Calculated properties

| Formula | Symmetry | Method | Result |
|---|---|---|---|
| BaAuSeF | P4/nmm | vdW-DF3-opt1 | volume 21 Å³ per atom |
| Pb2Cd3SnSe6 | P3m1 | HSE | calculated smallest direct gap 0.802 eV; median energy of the optical transitions 3.070 eV |